* α-cristobalite SiO2(101) with 4.9 single silanols per nm², surface O atom (bonded to Si, and to Hf of the adsorbate; level with the adsorbate-free surface's top heavy atom; one of 2 alike) beside the adsorbed product of the step O-H* + O-HfCl3* → (O)2HfCl2* + HCl (earlier: HfCl4 binds at O-H and loses Cl as HCl), coverage 0.61 per nm²: r2SCAN ΔSCF on r2SCAN+rVV10 geometries (remark: its lab check passed, but had no case like this; the product may have lower forms) O 1s core ionization energy (relative to the vacuum level of the surface with no adsorbate, calibrated using one experimental peak) 537.53 eV, O 1s relative binding energy (substrate line set to zero) -0.44 eV, initial-state component of the O 1s binding energy shift with respect to the substrate line 0.12 eV, O 1s core-level shift from the substrate line (final-state part only) -0.56 eV
* Si(100)-(2×1), with one H on each dimer atom, reaction Si-H* + Ru(chd)(CO)3 → Si-Ru(CO)3(chd·H)* (Ru(chd)(CO)3 = tricarbonyl(1,3-cyclohexadiene)ruthenium), 1.18 nm² cell, gas at 10 Pa: transition-state theory on HSE06-D3(BJ)//r2SCAN+rVV10 (remark: r2SCAN+rVV10 missed its lab check on sticking probabilities; the saddle may be that of another motion; with estimated vibrations) Arrhenius activation energy at 250 °C, relative to the adsorbed state 1.19 eV, log10[k(250 °C)/s⁻¹] for the adsorbed precursor state reacting 2.0, log10 of the reverse rate constant in s⁻¹ at 250 °C 2.6, lg(rf / s⁻¹) per site, reverse reaction excluded, T = 250 °C -6.8